Formula & Case & Method & Remark & Infrared intensity (per cell, summed over both in-plane directions) [km/mol] \\
\hline
SiO2 (amorphous, surface OH: 4.1 nm⁻²) & band of the Hf-O stretch of O bonded to C and Hf (mixed with the O-C stretch of CH3 bonded to O; one mode per cell) at the reacting site after the step O-H* + O-Hf(OMe)3* → (O)2Hf(OMe)2* + MeOH (earlier: Hf(OMe)4 monomer binds at O-H and loses OMe as MeOH), 1.5 nm² cell & PBEsol & not checked against measurements; one small patch, and a learned potential made the glass; the product may have lower forms; rough, from few k-points & 2.1 \\